interstitial H in amorphous In-Sn-Zn oxide (In:Sn:Zn = 3:1:2), 145-atom sample no. 6, Fermi level at the conduction band minimum, against ½H2 | HSE06 (remark: a learned potential made the glass; not checked against measurements; includes a lasting rearrangement of the glass) | formation energy at the most stable site (charge -1, as a hydroxyl beside two trapped electrons) 0.54 eV
H interstitial in 1:1:1 (In:Sn:Zn) amorphous In-Sn-Zn oxide, 150-atom model no. 3, EF = E_CBM, chemical potential from ½H2 | r2SCAN (remark: a learned potential made the glass; not checked against measurements; the trap may ionise in a larger cell; includes a lasting rearrangement of the glass) | formation energy at the most stable site (charge -1, as a hydroxyl beside two trapped electrons) -0.09 eV
H interstitial in amorphous In-W-O (In:W = 14:1), 156-atom model no. 4, EF = E_CBM, chemical potential from ½H2 | HSE06 (relaxed in HSE06) (remark: a learned potential made the glass; not checked against measurements; includes a lasting rearrangement of the glass) | formation energy at the most stable site (charge -1, as a hydroxyl beside two trapped electrons) -0.18 eV
H interstitial in amorphous In-Ti-O (In:Ti = 5:1), 155-atom model no. 2, EF = E_CBM, chemical potential from ½H2 | r2SCAN (remark: a learned potential made the glass; not checked against measurements) | formation energy at the most stable site (charge +1) -1.32 eV | formation energy at the most stable site (charge -1, counting only the hydride at -1) 0.84 eV | formation energy at the most stable site (charge -1, as a hydroxyl beside two trapped electrons) 0.14 eV
interstitial H in amorphous In-Ga-Sn oxide (In:Ga:Sn = 4:1:1), 155-atom sample no. 5, Fermi level at the conduction band minimum, against ½H2 | HSE06 (relaxed in HSE06) (remark: a learned potential made the glass; not checked against measurements; includes a lasting rearrangement of the glass) | formation energy at the most stable site (charge -1, as a hydroxyl beside two trapped electrons) 0.62 eV
H interstitial in 1:1:4 (In:Ga:Zn) amorphous In-Ga-Zn oxide, 156-atom model no. 3, EF = E_CBM, chemical potential from ½H2 | HSE06 (remark: a learned potential made the glass; not checked against measurements) | formation energy at the most stable site (charge -1, as a hydroxyl beside two trapped electrons) 0.44 eV
H interstitial in 3:2:1 (In:Ga:Zn) amorphous In-Ga-Zn oxide, 174-atom model no. 6, EF = E_CBM, chemical potential from ½H2 | DD-PBE0 (remark: a learned potential made the glass; not checked against measurements) | formation energy at the most stable site (charge -1, counting only the hydride at -1) 0.36 eV
H interstitial in 3:1:2 (In:W:Zn) amorphous In-W-Zn oxide, 155-atom model no. 3, EF = E_CBM, chemical potential from ½H2 | HISS (remark: a learned potential made the glass; not checked against measurements) | formation energy at the most stable site (charge +1) -0.48 eV | formation energy at the most stable site (charge -1, counting only the hydride at -1) -0.15 eV